DFT results

[SevenNet-l3i5 (machine-learned potential)] monoclinic Ba4GeTeBr2 [P2/m]: isotropic shear modulus μ (Hill approximation) = 10.50 GPa, modulus of elasticity (Hill average) = 27.34 GPa, frequency of the highest optical mode at Γ in the computed cell = 117.3 1/cm, Poisson's ratio νH in the Hill approximation = 0.302, polycrystalline longitudinal sound velocity = 2.848 km s⁻¹, S-wave velocity of the polycrystalline material = 1.516 km s⁻¹